First-principles data

r2SCAN run on fluorite-type PtAl2 [Fm-3m] finished: bulk modulus B0 = 143 GPa
PBEsol run on CsRbCaMgSb2 [Pmm2], 1:1 superlattice finished: bulk modulus B0 = 20 GPa
SevenNet-l3i5+D3(BJ) (machine-learned potential) run on GaVO4 [I-4] finished: bulk modulus B0 = 9 GPa
PBEsol run on Mo3W3Si2 [R-3], 2 + 2 superlattice finished: bulk modulus B0 = 281 GPa
MACE-MPA-0 (machine-learned potential) run on Hf4PdCu [Cmmm] finished: bulk modulus B0 = 131 GPa
PET-OMat-S (machine-learned potential) run on ZrNbC [P3m1], 1:1 superlattice finished: bulk modulus B0 = 157 GPa
PET-OMat-S (machine-learned potential) run on NaAgCd2In2S6 [Pc], 2:2 superlattice finished: bulk modulus B0 = 44 GPa
PET-OMAD-S (machine-learned potential) run on CsRbMgCdSb2 [Pm], 2:2 superlattice finished: bulk modulus B0 = 19 GPa
PET-OMat-S (machine-learned potential) run on Cu2SiGeAs2Te2 [R3m], 1:1 superlattice finished: bulk modulus B0 = 58 GPa
r2SCAN run on AlAg [P-6m2], 1:1 superlattice finished: bulk modulus B0 = 104 GPa
PET-OMat-S (machine-learned potential) run on WFeCo4 [F-43m] finished: bulk modulus B0 = 191 GPa
MACE-MPA-0 (machine-learned potential) run on ScTlCu2O4 [P-6m2], 2:2 superlattice finished: bulk modulus B0 = 115 GPa
MACE-MPA-0+D3(BJ) (machine-learned potential) run on Th2SnPbS6 [P-1], 2:2 superlattice finished: bulk modulus B0 = 61 GPa
PBEsol run on Sr2AgHgBi2 [P3m1], 1:1 superlattice finished: bulk modulus B0 = 43 GPa
PET-OMat-S (machine-learned potential) run on TaCoNiAl [F-43m], 1:1 superlattice finished: bulk modulus B0 = 196 GPa
PET-OMat-S (machine-learned potential) run on OsRuN4 [P2/m], 1:1 superlattice finished: bulk modulus B0 = 311 GPa
PBEsol run on Hf3Zr3Ru4Ir2 [Pmma], 2 + 2 superlattice finished: bulk modulus B0 = 207 GPa
SevenNet-l3i5 (machine-learned potential) run on TaNiPt [Amm2], 1:1 superlattice finished: bulk modulus B0 = 198 GPa
PET-MAD-S 1.6 (machine-learned potential) run on Ta3Ti3Ge2 [R32], 1:1 superlattice finished: bulk modulus B0 = 134 GPa
PET-OMat-S (machine-learned potential) run on ScAlTe2 [P-6m2], 2:2 superlattice finished: bulk modulus B0 = 39 GPa
PBEsol run on AlGaTe2 [P4/mmm], 1:1 superlattice finished: bulk modulus B0 = 58 GPa
PET-OMat-S+D3(BJ) (machine-learned potential) run on CdHgTe2 [P3m1], 1 + 1 superlattice finished: bulk modulus B0 = 41 GPa
PET-OMat-S (machine-learned potential) run on PtMg3 [Pm-3m] finished: bulk modulus B0 = 68 GPa
PET-OMAD-S (machine-learned potential) run on Nb3V3Ru2 [Amm2], 1:1 superlattice finished: bulk modulus B0 = 202 GPa